KBa3NpS6 (space group R-3c) by r2SCAN+rVV10 → occupied Np 5f band center relative to the valence band maximum -1.05 eV, per-atom electron population of the occupied S(3p) states 5.0, occupied S 3p band center relative to the valence band maximum -1.79 eV
PuP2H8Cl6 (space group Fm-3m) by r2SCAN+rVV10 → occupied H 1s band center relative to the valence band maximum -6.06 eV, per-atom electron population of the occupied Cl(3p) states 5.4, occupied Cl 3p band center relative to the valence band maximum -2.30 eV